First-principles data

| crystal | space group | case | method | remark | result |
|---|---|---|---|---|---|
| GaP | F-43m, No. 216 | beryllium on the gallium site at the undissociated screw dislocation, Burgers vector 1/2⟨110⟩, line along ⟨110⟩, core structure: glide set, reconstructed with a double period, one defect per 15.4 Å of line | r²SCAN | this method missed its lab check in Si | defect–dislocation binding energy for q = -1, positive for attraction 0.10 eV |
| vitreous HfO₂ | - | reaction Hf-O + H2 → Hf-H + H-O of one molecule with one Hf-O bond, at one 2.17 Å bond picked as typical, with the attacked Hf bonded to 7 O, and the leaving O to 4 Hf at angles of 101°, 106° and 130° to the bond | PBE0-D3(BJ) on r2SCAN+rVV10 geometries | a learned potential made the glass; the attacked bond doesn't fully break | computed HOMO–LUMO gap of the transition-state cell at Γ 4.97 eV; computed Γ–Γ gap of the periodic cell in the product configuration 4.80 eV |
| β-LuAlB₄ | - | r2SCAN structure, axes c < a < b | r2SCAN + SOC + Boltzmann transport with a constant relaxation time | the same calculation in r2SCAN missed its lab check on Hall coefficients for a constant mean free path; so anisotropic that a polycrystal's value can lie far from the mean | low-field Hall coefficient R0 for H ∥ a at T = 295 K -0.932 ×10⁻¹⁰ m³/C; weak-field ordinary Hall coefficient at 295 K with the magnetic field along the b axis 2.65 ×10⁻¹⁰ m³/C; low-field ordinary Hall coefficient RH at 295 K for B ∥ c -6.05 ×10⁻¹⁰ m³/C; ordinary RH at 295 K (low-field limit, directional average, negative if electron-like) -1.44 ×10⁻¹⁰ m³/C |
| dissociative (e,2e) reaction of gas-phase CaF yielding Ca⁺ and atomic F | - | - | B2GP-PLYP-D3(BJ)//ωB97X-D3(BJ) | not checked against measurements | thermodynamic threshold (T = 0 K) 11.42 eV |
| CH₂CHCCH adsorbed on the Al/Co termination of CoAl(110) | - | - | optB88-vdW//rev-vdW-DF2 | the same calculation in rev-vdW-DF2 missed its lab check | adsorption energy, with more negative values meaning stronger binding -2.86 eV; formation energy w.r.t. CH₄(g) + H₂(g) 3.93 eV |
| wurtzite GaN containing 8.33 at.% lanthanum relative to total cations | - | (0001) film at +1% biaxial strain, one quasi-random Ga44La4N48 cell | r²SCAN | not checked against measurements | lattice parameter a 3.289 angstrom; lattice constant c 5.229 angstrom |
| aqueous cleavage of the Si-O bond of Si(OH)2-O in the ring Si(OH)2O(SiH2O)3 (a cluster model of SiO2) by HF | - | 3 further explicit waters, etchant at 1 mol/L, associative path | LC-ωPBE-D3(BJ)/SMD//B3LYP-D4 | this method missed its lab check | Gibbs free energy barrier at 25 °C (largest rise from the reactants or any preceding minimum) 56.8 kJ mol⁻¹; decadic logarithm of the Eyring–Polanyi rate per bond in s⁻¹ at 25 °C with etchant at 1 mol dm⁻³ 2.8 |
| isolated neutral Cl–Ti atom pair | - | lowest electronic state found, classical scattering by the repulsive part of the potential, by centre-of-mass energy | scalar-relativistic r2SCAN | not checked against measurements | cross section for momentum transfer at an energy of 100 eV 3.28 Å²; cross section for momentum transfer at an energy of 300 eV 1.93 Å²; cross section for momentum transfer at an energy of 1000 eV 0.915 Å²; cross section for momentum transfer at an energy of 3000 eV 0.406 Å² |
| an antiparallel bilayer of PtS2 on HfS2 in AbC CbA stacking | - | sites lettered from the bottom, anions in capitals, strained to a common lattice | optB86b-vdW | not checked against measurements; sensitive to the choice of valence shells | energy measured from that of the AbC AcB stacking sequence 77.73 meV per unit cell; vertical separation between the closest atomic planes of neighboring layers 3.536 angstrom |
| bare (100) face of TiN | - | reaction [C2H3O2]* + WF6 → F* + [C2H3O2]WF5* at a full inhibitor layer of acetic acid (bound by AcOH → C2H3O2* + ½ H2; 5.6 per nm²), 1.78 nm² cell, gas at 10 Pa | transition-state theory on optB88-vdW//r2SCAN+rVV10 | not checked against measurements; an unconfirmed saddle; its electronic state is in doubt; the adsorbed precursor is ionized, so this holds only at about one per cell; with estimated vibrations | lg(k/s⁻¹) for the reaction starting from the adsorbed state, 400 °C 5.0 |
| bare Mo(110) | - | reaction Mo(CO)6 → Mo(CO)6* (between the inhibitors) at a full inhibitor layer of trimethylamine (bound by NMe3 → C3H8N* + ½ H2; 3.3 per nm²), 1.54 nm² cell, gas at 10 Pa | transition-state theory on rev-vdW-DF2//r2SCAN+rVV10 | not checked against measurements; from a constrained structure, not a true saddle; the top may be a constrained point on the way into the layer; with estimated vibrations | log10(net TOF / s⁻¹) at 150 °C, without competing reactions -1.0; log10(net TOF / s⁻¹) at 250 °C, without competing reactions -1.2; log10(net TOF / s⁻¹) at 350 °C, without competing reactions -1.2 |
| gas-phase dissociation ZnEt(OEt) → ZnEt + OEt | - | - | ωB97M-V//ωB97X-D3(BJ) | not checked against measurements; a structure keeps a stray imaginary mode | bond dissociation energy at 0 K 3.62 eV |